Computed values

α-cristobalite SiO2(101) with 4.9 single silanols per nm², reaction O-SiMe3* + H2O → O-H* + SiMe3(OH) (inhibitor's displacement; following O-H* + SiMe3(NMe2) → O-SiMe3* + HNMe2; the grafted Si is bonded to one O of the surface), 1.63 nm² cell | transition-state theory on ωB97M-V//r2SCAN+rVV10 (remark: not checked against measurements) | log rate (base 10, s⁻¹ per free site) with the gas at 1 Torr as the initial state, at 100 °C: -14.2 | log rate (base 10, s⁻¹ per free site) with the gas at 1 Torr as the initial state, at 200 °C: -11.0 | log rate (base 10, s⁻¹ per free site) with the gas at 1 Torr as the initial state, at 300 °C: -8.8 | log rate (base 10, s⁻¹ per free site) with the gas at 1 Torr as the initial state, at 400 °C: -7.3 | log10(k/s⁻¹) from the adsorbed state at 100 °C: -10.8 | log10(k/s⁻¹) from the adsorbed state at 200 °C: -6.0
an isolated pair of neutral Si and Au atoms, lowest electronic state found, relative to the separate atoms | scalar-relativistic r2SCAN (remark: not checked against measurements) | pair interaction energy at an interatomic distance of 0.6 Å: 884.1 eV | pair interaction energy at an interatomic distance of 0.7 Å: 525.7 eV | pair interaction energy at an interatomic distance of 0.8 Å: 325.4 eV | pair interaction energy at an interatomic distance of 0.9 Å: 202.9 eV | pair interaction energy at an interatomic distance of 1 Å: 125.7 eV | pair interaction energy at an interatomic distance of 1.1 Å: 78.06 eV
Ca and Zr co-doped wurtzite Al0.75Sc0.25N (2.08% and 2.08% of cation sites, respectively), stress-free, one quasi-random Al34Sc12ZrCaN48 cell | HSE06 (remark: the same calculation in r2SCAN+rVV10 missed its lab check) | ε_xx^∞ (x ⊥ c): 4.69 | high-frequency relative permittivity ε_∞ along c: 4.87
aqueous [Bi(SO4)(H2O)6]⁺, capped trigonal prismatic, singlet, ligand bound by 1 sulfuryl O; ligand, in any protonation state: sulfate | B3LYP-D4/C-PCM with 12 explicit outer waters | mean bond length from Bi to the ligand's sulfuryl O: 2.341 Å | average Bi–OH₂ bond length: 2.508 Å | no. of H-bonds donated to outer H₂O: 10 | total number of HBs accepted from the outer solvating waters: 7
amorphous In-Ga-Zn-O (In:Ga:Zn = 1:1:4), 13 O atoms (those within 4 Å of the defect) at an O vacancy holding one H (charge -1; as H on metal; the missing O was bonded to 2 Ga and 1 Zn; nearest metals Ga at 1.8 Å, Zn at 1.9 Å, Ga at 2.7 Å, Ga at 3.1 Å and Ga at 3.4 Å) | r2SCAN (remark: not checked against measurements; a learned potential made the glass; it may ionize in a larger cell; metals trap two of the electrons, and in HSE06 such forms are almost never as stable as charge +1; without the cell's charged background, about 0.2 eV higher per unit of positive charge) | initial-state contribution to the mean oxygen 1s binding-energy shift from the same atoms in the absence of the defect: -0.09 eV
reaction Al(CH3CH(CH2)CH3)3* → Al(CH3CH(CH2)CH3)2* + CH3CH(CH2)CH3* on Al-terminated γ-TiAl(110) | optB88-vdW//rev-vdW-DF2 (remark: the same calculation in rev-vdW-DF2 missed its lab check) | activation energy (E_a) relative to the adsorbed reactant state: 0.02 eV | transition-state energy relative to the gas-phase reactant: -1.16 eV
wurtzite GaN alloyed with Zn at 4.17% of the metal sites and O at 4.17% of the non-metal sites, stress-free, one quasi-random Ga46Zn2N46O2 cell, lowest unconstrained path found for polarization reversal in 48 formula units | PBEsol (remark: not checked against measurements) | polarisation switching barrier: 110.3 meV per formula unit
O3 adsorbed on the clean p(2×2) Si0.5Ge0.5(100) surface with buckled dimers, coverage 0.82 per nm², reacted: split into 3 × O (on Si), 2 O-O bonds opened | r2SCAN+rVV10 (remark: this method missed its lab check; one random arrangement of the alloy; other products may be lower) | reactive adsorption energy relative to the gas-phase molecule (negative = exothermic): -13.19 eV
Ir(111) with one fcc-bound O atom per four top-layer Ir atoms (2×2 periodicity), O atom (bonded to H and O; donating an H bond to O) of intact adsorbed H2O2, coverage 0.98 per nm² | r2SCAN on r2SCAN+rVV10 geometries (remark: at best metastable, as a reacted form is lower) | ground-state partial charge on O from Bader analysis: -0.61 e | net Bader charge of the core-ionized oxygen atom, core-hole charge included: -0.51 e | Bader electrons gained by the adsorbate upon core-hole creation (overestimates the charge transfer): 0.78
V_Si near the SiO2/Si(001) interface, model 3, 0.6 Å into the Si from interface 2, at a site bonded to 2 O + 2 Si | HSE06 (remark: one site in one model) | total spin magnetization in charge state 0: 0.00 Bohr magnetons | d_min(O-Si) across the vacancy, q = 0: 1.63 Å
substitutional Sn impurity at a lattice site 1.5 Å beneath the (100) surface of W | rev-vdW-DF2 | Sn z-coordinate relative to the top atoms of the clean slab (positive towards vacuum): -0.92 Å | distance of Sn from the ideal lattice position: 0.56 Å | nearest-neighbor Sn–W distance: 2.94 Å | atoms-in-molecules (AIM) charge of tin: -0.12 e | Δr_max (host atoms): 0.77 Å
monoclinic zirconia (space group P21/c), Nb replacing Zr (NbZr), in its lowest form at each charge | r2SCAN (remark: not checked against measurements) | relaxation volume in charge state +1 with the Fermi level at the valence band maximum: -4.7 Å^3 | relaxation volume (charge state +1, electron reservoir at the CBM): -4.6 Å^3 | change in formation energy per unit tensile biaxial strain in the (001) plane for charge state +1 with the Fermi level at the valence band maximum: 103 meV/% | first derivative of the defect formation energy with respect to tensile strain, [100] uniaxial stress, q = +1, Fermi level pinned at the top of the valence band: 60 meV/%
gaseous [MoF5]2 | r2SCAN-D4//PBE0-D3(BJ) (remark: a ground state's spin is unsure) | ΔE(BS singlet − triplet): 0.5 kJ mol⁻¹
nickel monosilicide (space group Pnma), P replacing Si (PSi) | r2SCAN + defect scattering theory (remark: not checked against measurements) | orientationally averaged specific residual resistivity (dilute limit): 2.47 μΩ cm per at.% | specific residual resistivity along the a axis (dilute limit): 1.95 μΩ cm per at.% | Δρ_0,b/c in the dilute limit: 2.69 μΩ cm per at.% | c-axis residual resistivity per atomic percent in the dilute limit: 2.78 μΩ cm per at.%
gas-phase ion-pair formation e⁻ + Nb(NtBu)Br3 → Nb(NtBu)Br2⁺ + Br⁻ + e⁻ | B2GP-PLYP-D3(BJ)//ωB97X-D3(BJ) (remark: not checked against measurements) | thermodynamic energy threshold E_thr at 0 K: 8.17 eV
polar o-ZrO2 with 3.12% of the cations replaced by Ge, stress-free, one quasi-random Zr31GeO64 cell, uniform polarization reversal through the tetragonal structure | r2SCAN+rVV10 | mean anion displacement between the two polarization states, relative to the cations: 0.528 Å | average dynamical charge per anion along the switching path: -1.96 e